Simulation summary

At the r2SCAN level, Ba1 Ni1 Si1 [Pnma] shows a total magnetic moment per atom of 0.00 μB per atom. At the LDA level, Cu6 Ga4 S9 [P1] shows a ρ_calc of 4.84 g/cm³. According to r2SCAN, Al1 Ba1 F5 [P21] has a formation energy per atom of -4.06 eV atom⁻¹. According to r2SCAN+rVV10, the (100) surface of CsBe2AlS4 [Ima2] (another cut) (remark: may be polar) has an E_surf of 0.74 J m⁻². At the r2SCAN+rVV10 level, In2 S4 Zn3 [P-4m2] shows a formation energy per atom of -0.69 eV atom⁻¹. According to vdW-DF3-opt2, P2 S6 Sn1 [R3] has a ρ_calc of 3.09 g/cm³ and an energy relative to competing phases of -15 meV per atom. According to r2SCAN+rVV10, Ac1 Au1 H2 [Fm-3m] has a formation energy per atom of -0.53 eV atom⁻¹. At the the study of a defect (r2SCAN, against HSE06's band edges) level, Y on Th's site in ThO2 [Fm-3m] shows a defect formation energy for a midgap Fermi level, minimized over the allowed atomic chemical potentials of -0.59 eV.